Calculated properties

bare tungsten(110), (cyclopentadienyl)tris(dimethylamido)hafnium adsorbed on a full inhibitor layer of benzotriazole (bound by benzotriazole → C6H5N3*; 2.0 per nm²), less one molecule per cell,, 1.48 nm² surface unit cell
functional: r2SCAN+rVV10
shortest distance from the molecule's C to the surface's W: 2.14 Å
height of the precursor's Hf above the undisturbed layer's top heavy atom: 2.0 Å
net Bader charge of the adsorbed molecule: -1.05 e